Calculated properties

WMoMn4 (F-43m)
functional: r²SCAN
size of the spin moment per manganese atom with spin-orbit interaction included: 2.82 Bohr magnetons

vanadium nickel antimonide (VNi15Sb4) (#123)
functional: r²SCAN
size of the spin moment per vanadium atom with spin-orbit interaction included: 0.14 Bohr magnetons
net spin magnetisation including spin-orbit coupling: 1.10 μB per formula unit

CsLiNpBr5 (P-1)
functional: r²SCAN+rVV10
size of the spin moment per neptunium atom with spin-orbit interaction included: 3.62 Bohr magnetons
net spin magnetisation including spin-orbit coupling: 3.88 μB per formula unit

KTlMoCl6 (P-31c)
functional: r²SCAN+U+rVV10
size of the spin moment per molybdenum atom with spin-orbit interaction included: 1.45 Bohr magnetons

PaCu2Sn (P63/mmc)
functional: r²SCAN
size of the spin moment per protactinium atom with spin-orbit interaction included: 0.43 Bohr magnetons

Mg4MnTe4S (#82)
functional: r²SCAN+rVV10
size of the spin moment per manganese atom with spin-orbit interaction included: 4.39 Bohr magnetons

Cs2EuI2Cl2 (I4/mmm)
functional: r²SCAN+rVV10
size of the spin moment per europium atom with spin-orbit interaction included: 6.82 Bohr magnetons
net spin magnetisation including spin-orbit coupling: 6.98 μB per formula unit

sodium plutonium tin chloride (Na2PuSnCl8) (#10)
functional: r²SCAN+rVV10
size of the spin moment per plutonium atom with spin-orbit interaction included: 3.96 Bohr magnetons

V-Rh-Pt compound VRhPt (#12)
functional: r²SCAN
size of the spin moment per vanadium atom with spin-orbit interaction included: 0.75 Bohr magnetons

hafnium chromium boride (Hf2CrB2) (#127)
functional: r²SCAN
size of the spin moment per chromium atom with spin-orbit interaction included: 1.84 Bohr magnetons

GdPuO4 (I41/amd)
functional: r²SCAN+U
size of the spin moment per gadolinium atom with spin-orbit interaction included: 6.84 Bohr magnetons
size of the spin moment per plutonium atom with spin-orbit interaction included: 2.82 Bohr magnetons
net spin magnetisation including spin-orbit coupling: 9.84 μB per formula unit

Eu-Au compound EuAu5 (#191)
functional: r²SCAN
size of the spin moment per europium atom with spin-orbit interaction included: 6.81 Bohr magnetons
net spin magnetisation including spin-orbit coupling: 7.05 μB per formula unit

Rb2TcI4Br2 (#12)
functional: r²SCAN+rVV10
size of the spin moment per technetium atom with spin-orbit interaction included: 2.21 Bohr magnetons

potassium bismuth plutonium sulfide (K2BiPuS4) (#10)
functional: r²SCAN+rVV10
size of the spin moment per plutonium atom with spin-orbit interaction included: 4.54 Bohr magnetons

Nb2VW (P4/mmm)
functional: r²SCAN
size of the spin moment per vanadium atom with spin-orbit interaction included: 1.41 Bohr magnetons

U3O7F (Amm2)
functional: r²SCAN+U
size of the spin moment per uranium atom with spin-orbit interaction included: 0.81 Bohr magnetons

Ni-Pt-Ga compound Ni2PtGa (#123)
functional: r²SCAN
size of the spin moment per nickel atom with spin-orbit interaction included: 0.51 Bohr magnetons
net spin magnetisation including spin-orbit coupling: 0.96 μB per formula unit

Sr2BiMgO6 (P21/c)
functional: r²SCAN
size of the spin moment per oxygen atom with spin-orbit interaction included: 0.16 Bohr magnetons
net spin magnetisation including spin-orbit coupling: 1.00 μB per formula unit

thallium yttrium uranium telluride (Tl3Y3UTe8) (#166)
functional: r²SCAN+rVV10
size of the spin moment per uranium atom with spin-orbit interaction included: 2.05 Bohr magnetons
net spin magnetisation including spin-orbit coupling: 1.93 μB per formula unit

PdSbO4 (Pnc2)
functional: r²SCAN
size of the spin moment per palladium atom with spin-orbit interaction included: 0.57 Bohr magnetons

NiSbO4 (I41md)
functional: r²SCAN+U
size of the spin moment per nickel atom with spin-orbit interaction included: 1.23 Bohr magnetons
net spin magnetisation including spin-orbit coupling: 1.00 μB per formula unit

cesium potassium osmium oxide (Cs2K2OsO4) (#12)
functional: r²SCAN
size of the spin moment per osmium atom with spin-orbit interaction included: 0.78 Bohr magnetons

nickel iridium gallium silicide (Ni4Ir2GaSi) (#115)
functional: r²SCAN
size of the spin moment per iridium atom with spin-orbit interaction included: 0.26 Bohr magnetons
net spin magnetisation including spin-orbit coupling: 2.55 μB per formula unit

potassium uranium titanium telluride (K2U2TiTe6) (#12)
functional: r²SCAN+rVV10
size of the spin moment per uranium atom with spin-orbit interaction included: 2.29 Bohr magnetons
size of the spin moment per titanium atom with spin-orbit interaction included: 1.01 Bohr magnetons
net spin magnetisation including spin-orbit coupling: 5.81 μB per formula unit